Simulation summary

PBE0 run on sapphire (aluminum(III) oxide), Ge dopant on an Al site neighboring a C dopant on an Al site (remark: C_Al–Ge_Al(-3) has rearranged away from the named sites; the host may rearrange around C_Al–Ge_Al(-3); the host may rearrange around C_Al(-2)) finished: pair binding energy (> 0 is attractive) for C_Al²⁻ + Ge_Al¹⁻ -> (C_Al-Ge_Al)³⁻ = 1.86 eV
r²SCAN run on ordered Hf0.5Zr0.5O2 in Pc, monoclinic, La dopant on a Hf site neighboring an Al dopant on a Zr site, ordered alloy finished: pair binding energy (> 0 is attractive) for Al_Zr¹⁻ + La_Hf¹⁻ -> (Al_Zr-La_Hf)²⁻ = 0.14 eV
HSE06 run on monoclinic hafnium(IV) oxide, F interstitial neighboring a Sn dopant on a Hf site (remark: Sn_Hf–F_i can rearrange into a lower defect; the host may rearrange around F_i(0); F_i can rearrange into a lower defect) finished: pair binding energy (> 0 is attractive) for neutral defects = -0.03 eV
HSE06 run on monoclinic ZrO2 in P21/c, Si on Zr's site next to Sr on Zr's site (remark: the host may rearrange around Si_Zr–Sr_Zr(0); the host may rearrange around Sr_Zr(0)) finished: pair binding energy (> 0 is attractive) for neutral defects = 1.49 eV
r²SCAN run on 4H-SiC in P63mc, C on Si's site next to Ge on Si's site finished: pair binding energy (> 0 is attractive) for C_Si⁰ + Ge_Si⁰ -> (C_Si-Ge_Si)⁰ = 0.09 eV
r²SCAN run on monoclinic gallium sesquioxide, N dopant on an O site neighboring a Ca dopant on a Ga site (remark: Ca_Ga–N_O(+1) has rearranged away from the named sites; the host may rearrange around Ca_Ga–N_O(+1)) finished: pair binding energy (> 0 is attractive) for Ca_Ga¹⁻ + N_O²⁺ -> (Ca_Ga-N_O)¹⁺ = 1.14 eV
HSE06 run on wurtzite GaN in P63mc, C on N's site next to interstitial F (remark: C_N–F_i can rearrange into a lower defect; F_i can rearrange into a lower defect) finished: pair binding energy (> 0 is attractive) for E_F = E_v + E_g/2 = 0.41 eV, pair binding energy (> 0 is attractive) for n-type limit, E_F = E_c = -0.33 eV, pair binding energy (> 0 is attractive) for neutral defects = 2.14 eV
PBE0 run on indium gallium zinc oxide in P2/m, monoclinic, vacancy on the Zn sublattice neighboring a W dopant on an In site, ordered alloy finished: pair binding energy (> 0 is attractive) for W_In²⁺ + V_Zn²⁻ -> (W_In-V_Zn)⁰ = 1.67 eV